Computed values

Within r2SCAN, Ca₂MgIn₆ (space group P6/mmm) is found to have a mean Bader charge (Ca) of 1.30 e, a mean Bader charge (Mg) of 1.34 e and a mean Bader charge (In) of -0.66 e.
Within r2SCAN, RhInSn₃ (space group C2/m) is found to have a mean Bader charge (Rh) of -1.02 e, a mean Bader charge (In) of 0.36 e and a mean Bader charge (Sn) of 0.22 e.
PdCu₄Ga₄ (space group I4/mmm) was studied in r2SCAN, where its mean Bader charge (Pd) equals -0.52 e, its mean Bader charge (Cu) equals -0.03 e and its mean Bader charge (Ga) equals 0.16 e.
Fe2Ni (space group C2/m) was studied in r2SCAN, where its mean Bader charge (Fe) equals 0.17 e and its mean Bader charge (Ni) equals -0.33 e.
GdHCl₂ (space group P6₃/mmc) was studied in r2SCAN+rVV10, where its mean Bader charge (Gd) equals 1.99 e, its mean Bader charge (H) equals -0.59 e and its mean Bader charge (Cl) equals -0.70 e.
Tl₂Cr₂AsS₆ (space group C2/m) was studied in r2SCAN, where its mean Bader charge (Tl) equals 0.64 e, its mean Bader charge (Cr) equals 1.41 e, its mean Bader charge (As) equals 1.02 e and its mean Bader charge (S) equals -0.86 e.
Li₂TlAlO₄ (space group I4̄2m) was studied in r2SCAN, where its mean Bader charge (Li) equals 0.89 e, its mean Bader charge (Tl) equals 1.48 e, its mean Bader charge (Al) equals 2.55 e and its mean Bader charge (O) equals -1.45 e.
Na2BeO2 (space group P21/c) was studied in r2SCAN, where its mean Bader charge (Na) equals 0.86 e, its mean Bader charge (Be) equals 1.73 e and its mean Bader charge (O) equals -1.72 e.
Within r2SCAN, CaMg₂AgAu₄ (space group R3̄m) is found to have a mean Bader charge (Ca) of 1.44 e, a mean Bader charge (Mg) of 1.60 e, a mean Bader charge (Ag) of 0.05 e and a mean Bader charge (Au) of -1.17 e.
Within r2SCAN, La8PtGe5 (space group I-4) is found to have a mean Bader charge (La) of 1.40 e, a mean Bader charge (Pt) of -1.88 e and a mean Bader charge (Ge) of -1.86 e.
Within r2SCAN, VRuB2 (space group Pmc21) is found to have a mean Bader charge (V) of 1.28 e, a mean Bader charge (Ru) of -0.10 e and a mean Bader charge (B) of -0.59 e.
Within r2SCAN, MnBe₁₂ (space group I4/mmm) is found to have a mean Bader charge (Mn) of 0.19 e and a mean Bader charge (Be) of 1.12 e.
Within r2SCAN, La₃Ir₂Si₂ (space group Cmcm) is found to have a mean Bader charge (La) of 1.34 e, a mean Bader charge (Ir) of -1.81 e and a mean Bader charge (Si) of -0.20 e.
Within r2SCAN, La₂YMgFe (space group P4/mmm) is found to have a mean Bader charge (La) of 0.70 e, a mean Bader charge (Y) of 1.16 e, a mean Bader charge (Mg) of -0.94 e and a mean Bader charge (Fe) of -1.62 e.
RbK2MnCl6 (space group P21/c) was studied in r2SCAN+U+rVV10, where its mean Bader charge (Rb) equals 0.86 e, its mean Bader charge (K) equals 0.87 e, its mean Bader charge (Mn) equals 1.63 e and its mean Bader charge (Cl) equals -0.70 e.
Within r2SCAN, LiVPt₆ (space group P4/mmm) is found to have a mean Bader charge (Li) of 0.87 e, a mean Bader charge (V) of 1.46 e and a mean Bader charge (Pt) of -0.39 e.
Ba2CaAg3Sb4 (space group P-4m2) was studied in r2SCAN+rVV10, where its mean Bader charge (Ba) equals 1.33 e, its mean Bader charge (Ca) equals 1.35 e, its mean Bader charge (Ag) equals -0.27 e and its mean Bader charge (Sb) equals -0.80 e.
Within r2SCAN, Ca₅Ge₂As₆ (space group Pbam) is found to have a mean Bader charge (Ca) of 1.43 e, a mean Bader charge (Ge) of 0.33 e and a mean Bader charge (As) of -1.30 e.
C₉H₇AgBF₄N₇ (space group P2₁/m) was studied in r2SCAN+rVV10, where its mean Bader charge (Ag) equals 0.65 e, its mean Bader charge (B) equals 2.52 e, its mean Bader charge (C) equals 0.71 e, its mean Bader charge (N) equals -1.03 e, its mean Bader charge (H) equals 0.16 e and its mean Bader charge (F) equals -0.86 e.
Within r2SCAN+rVV10, NbIrSe₄ (space group Pmn2₁) is found to have a mean Bader charge (Ir) of 0.08 e, a mean Bader charge (Nb) of 1.72 e and a mean Bader charge (Se) of -0.45 e.
Within r2SCAN, AgSeO₄ (space group C2/c) is found to have a mean Bader charge (Ag) of 1.13 e, a mean Bader charge (Se) of 2.93 e and a mean Bader charge (O) of -1.02 e.
Within r2SCAN+U+rVV10, Bi₂MnCl₈ (space group C2/m) is found to have a mean Bader charge (Bi) of 1.77 e, a mean Bader charge (Mn) of 1.46 e and a mean Bader charge (Cl) of -0.63 e.
Mn₃Ta₂S₈ (space group Pbam) was studied in r2SCAN, where its mean Bader charge (Mn) equals 1.07 e, its mean Bader charge (Ta) equals 1.86 e and its mean Bader charge (S) equals -0.86 e.
Ti₂Co₃Si₂ (space group R3m) was studied in r2SCAN, where its mean Bader charge (Ti) equals 1.42 e, its mean Bader charge (Co) equals -0.77 e and its mean Bader charge (Si) equals -0.28 e.